According to r2SCAN, Ni3V5Hf2 in Pmma, orthorhombic has a largest atomic moment of 0.57 μB, a magnetisation of 0.01 T and a size of the spin polarisation at Fermi level of 1 %. According to r2SCAN+U, Ti3Ru2Ir3Si2O20 in Cmm2 (remark: the magnetic order is undecided) has a largest atomic moment of 0.91 μB, a magnetisation of 0.09 T and a lead of parallel spins over the best other order of 0.0 meV per magnetic atom. At the r2SCAN+U level, NaCuNi3O8 in R-3m shows a largest atomic moment of 1.01 μB, a magnetisation of 0.00 T and a lead of parallel spins over the best other order of -33 meV per magnetic atom. According to r2SCAN+rVV10, O12Al12F48 in P-1, triclinic (remark: the magnetic order is undecided) has a largest atomic moment of 0.29 μB, a magnetisation of 0.03 T and a lead of parallel spins over the best other order of 0.0 meV per magnetic atom. At the r2SCAN level, In2RuO5 in C2/c shows a largest atomic moment of 1.02 μB, a magnetisation of 0.00 T and a lead of parallel spins over the best other order of -111 meV per magnetic atom. According to r2SCAN, TiCr3Al2 in P-3m1 has a largest atomic moment of 3.23 μB, a magnetisation of 0.13 T, a size of the spin polarisation at Fermi level of 73 % and a lead of parallel spins over the best other order of -126 meV per magnetic atom. According to r2SCAN+rVV10, WSb2Se5 in R3m, rhombohedral (remark: the magnetic order is undecided) has a largest atomic moment of 0.21 μB, a magnetisation of 0.02 T, a size of the spin polarisation at Fermi level of 13 % and a lead of parallel spins over the best other order of 0.0 meV per magnetic atom. At the r2SCAN level, Ag4BaO3 in R-3m, rhombohedral (remark: the magnetic order is undecided) shows a largest atomic moment of 0.09 μB, a magnetisation of 0.01 T, a size of the spin polarisation at Fermi level of 17 % and a lead of parallel spins over the best other order of 0.0 meV per magnetic atom. According to r2SCAN, Ga3Th4La3 in Im-3m, cubic (remark: the magnetic order is undecided) has a largest atomic moment of 0.12 μB, a magnetisation of 0.06 T, a size of the spin polarisation at Fermi level of 8 % and a lead of parallel spins over the best other order of 2 meV per magnetic atom. According to r2SCAN+rVV10, CoVNa2H6 in Fm-3m, cubic has a largest atomic moment of 2.03 μB, a magnetisation of 0.54 T, a size of the spin polarisation at Fermi level of 100 % and a lead of parallel spins over the best other order of 52 meV per magnetic atom. At the r2SCAN level, RhSF in P2/m, monoclinic shows a largest atomic moment of 1.08 μB, a magnetisation of 0.00 T, a size of the spin polarisation at Fermi level of 0.00 % and a lead of parallel spins over the best other order of -18.6 meV per magnetic atom. According to r2SCAN, PbTlNi3S2 in R-3m, rhombohedral (remark: the magnetic order is undecided) has a largest atomic moment of 0.22 μB, a magnetisation of 0.07 T, a size of the spin polarisation at Fermi level of 6 % and a lead of parallel spins over the best other order of 3 meV per magnetic atom.